Simulation summary

* α-OSn (#129), F-H pair (F_{O}–H_{i}), charge 0, C2 but nearly C2v symmetry, local vibrational mode: the highest of 3: r²SCAN vibrational frequency in the harmonic approximation 1423 cm^-1, harmonic vibrational frequency of the deuterated defect (H → D) 1011 cm^-1